DFT results

Calculations on Mg diffusion in bulk Mo with GGA-PBEsol (remark: the same calculation in r2SCAN missed its lab check) yield an Em(Mg_Mo–V_Mo) of 1.31 eV.